[r2SCAN] CuMgVO₄ (No. 63): formation energy per atom = -2.28 eV per atom
[r2SCAN] Y₂MnIrO₆ (No. 14): formation energy per atom = -2.65 eV per atom
[r2SCAN] NaCoS₂ (No. 166): formation energy per atom = -0.83 eV per atom
[r2SCAN+rVV10] Rb₂MnBr₆ (No. 225): formation energy per atom = -1.39 eV per atom
[r2SCAN+rVV10] KV2S4 (P2/m): formation energy per atom = -1.24 eV per atom
[r2SCAN] VNiBe (Pnma): formation energy per atom = -0.22 eV per atom
[r2SCAN] ordered CsBa₀.₅Sr₀.₅Cl₃ (No. 225): formation energy per atom = -2.60 eV per atom
[PBE] Pb₂MgF₆ (No. 41): formation energy per atom = -2.73 eV per atom